Simulation summary

| Compound | Symmetry | System | Method | Remark | Result |
|---|---|---|---|---|---|
| Hg2SrSe2S | Cmc2_1, No. 36 | bands: hse06, direction: fastest, kelvin: 300, field: 100, length: 50, deformation: 0.5 | ensemble Monte Carlo (on r2SCAN's valleys corrected by HSE06, with an input set by hand) | with an input chosen by hand, with imaginary phonons left out, with the atoms held under strain | maximum electron drift velocity 1.07 10⁷ cm/s; E-field to attain 90% of max. electron velocity 43 kV/cm; electric field at peak electron drift velocity 54 kV/cm; electron velocity roll-off from the peak field E_p to 2E_p 36 %; electron drift velocity at 100 kV/cm 0.73 10⁷ cm/s; average electron energy at 100 kV/cm 0.741 eV |
| InRhCa4 | P-1, No. 2 | - | r²SCAN | - | atomic volume 30 Å³ per atom |
| NiAs-type IrSn | P63/mmc | (10-10) surface | r²SCAN | - | specific surface energy 1.3 J/m2 |
| V2Y2O7 | Fd-3m, No. 227 | - | r2SCAN+U | - | atomic volume 11 Å³ per atom |